Computed values

Formula	Symmetry	System	Functional	Theoretical smallest direct gap [eV]
Ge2Sb2Se5	P-3m1	nanosheet, 1 layer	HSE06@PBE	0.917
Cd3Hg2Se5	R3m	(11-20) surface, 6.5 Å film	HSE	1.872
LaAuS2	R-3m	(10-10)-oriented surface, 7.7 Å film	HSE	0.697
NaCd4P3	R-3m	(11-20)-oriented surface, 8.6 Å film	r²SCAN	0.733